formula; system; method; remark; result
reaction Mo(N(CH3)2)4* → Mo(N(CH3)2)3* + N(CH3)2* on Mo(110) precovered with 11.4 H per nm²; 1.75 nm² of surface per periodic cell; rev-vdW-DF2; -; "stretched Mo-N bond length in the TS geometry (bond breaking) 2.74 Å; ν_imag of the transition state (magnitude, slab frozen) 69 cm⁻¹; net QTAIM charge on the adsorbate in the transition state -0.68 e; zero-point energy contribution to the forward activation barrier -0.03 eV"
reaction Mo(CH3C(CH2)(CH3)N)((CH3)3CN)(N(CH3)2)2* → Mo((CH3)3CN)(N(CH3)2)2* + CH3C(CH2)(CH3)N* on Si-terminated hexagonal MoSi2(10-11); -; rev-vdW-DF2; "the saddle has no imaginary mode on a rigid slab; the barrier may be too low, as DFT didn't follow the whole path"; "stretched Mo-N bond length in the TS geometry (bond breaking) 3.88 Å; net QTAIM charge on the adsorbate in the transition state -1.77 e; zero-point energy contribution to the forward activation barrier -0.05 eV"
reaction Mo((CH3)3CN)2(N(CH3)2)(NH2)* → Mo((CH3)3CN)2(NH2)* + N(CH3)2* on Mo/N-terminated β-Mo2N(001); -; rev-vdW-DF2; the program warned about an electronic state; "stretched Mo-N bond length in the TS geometry (bond breaking) 3.19 Å; ν_imag of the transition state (magnitude, slab frozen) 175 cm⁻¹; net QTAIM charge on the adsorbate in the transition state -1.41 e; zero-point energy contribution to the forward activation barrier -0.07 eV"
reaction Mo((CH3)3CN)2(N(CH3)2)* → Mo((CH3)3CN)(N(CH3)2)* + (CH3)3CN* on Si-terminated Mo3Si(110); -; rev-vdW-DF2; -; "stretched Mo-N bond length in the TS geometry (bond breaking) 2.81 Å; ν_imag of the transition state (magnitude, slab frozen) 92 cm⁻¹; net QTAIM charge on the adsorbate in the transition state -1.27 e; zero-point energy contribution to the forward activation barrier -0.01 eV"